DFT results

When Cs2CaF4 in I4/mmm is calculated with a learned potential, on slabs that it relaxed and DFT didn't, the mean surface energy of the equilibrium shape, from slabs that a learned potential relaxed and DFT didn't is 0.31 J/m², the share of the equilibrium shape on its main form of face, from slabs that a learned potential relaxed and DFT didn't is 51 %, the flatness of the equilibrium shape, from slabs that a learned potential relaxed and DFT didn't is 1.86, the elongation of the equilibrium shape, from slabs that a learned potential relaxed and DFT didn't is 1 and the sphericity of the equilibrium shape, from slabs that a learned potential relaxed and DFT didn't is 0.80.
We ran a learned potential, on slabs that it relaxed and DFT didn't on NdInTe4 in P4/nbm (face: (0 0 1)) and found that its mean surface energy of the equilibrium shape, from slabs that a learned potential relaxed and DFT didn't is 0.40 J/m², its share of the equilibrium shape on its main form of face, from slabs that a learned potential relaxed and DFT didn't is 45 %, its flatness of the equilibrium shape, from slabs that a learned potential relaxed and DFT didn't is 1.79, its elongation of the equilibrium shape, from slabs that a learned potential relaxed and DFT didn't is 1, its sphericity of the equilibrium shape, from slabs that a learned potential relaxed and DFT didn't is 0.85 and its share of the equilibrium shape on {001}, from slabs that a learned potential relaxed and DFT didn't is 45 %.